Computed values

Al6PAsSb4 [P1, #1], Sn incorporated on the Al sublattice (site 6 of 6), on 1 of 24 sublattice sites by SOGGA11 (remark: doubtful) -> substitution energy 1.4 eV